According to MACE-MPA-0 (machine-learned potential), Ba2 Lu4 O9 Sr1 (space group No. 146) has a bulk modulus of 113 GPa. According to PBEsol, In1 Ni6 Pd1 Sb1 Sn3 (space group No. 25) has a bulk modulus of 135 GPa. At the PET-OMat-S (machine-learned potential) level, Ni5Si2 (space group Cccm) shows a bulk modulus of 199 GPa. At the PET-OMAD-S (machine-learned potential) level, Ag1 Al1 Li1 Sc1 Se4 (space group No. 82) shows a bulk modulus of 44 GPa. According to PBEsol, Hf2ZnC (space group R-3m) has a bulk modulus of 132 GPa. At the PBEsol level, Ag1 Ga1 In1 La1 (space group No. 216) shows a bulk modulus of 69 GPa. According to PET-OMat-S+D3(BJ) (machine-learned potential), Ag2 Cd1 S3 Se1 Sn1 (space group No. 8) has a bulk modulus of 55 GPa. According to PET-OMat-S (machine-learned potential), Ba3Pd2Zn4 (space group C2/m) has a bulk modulus of 34 GPa. At the PBEsol level, Mo4 Nb3 W2 (space group No. 164) shows a bulk modulus of 259 GPa. According to PBEsol, Al1 Ga3 Pt2 Sc2 (space group No. 8) has a bulk modulus of 129 GPa. At the HSE06 level, Au3 Ca6 Cu1 Pd2 (space group No. 65) shows a bulk modulus of 48 GPa. At the PET-OMAD-S (machine-learned potential) level, KAuTe2 (space group P4/mbm) shows a bulk modulus of 21 GPa.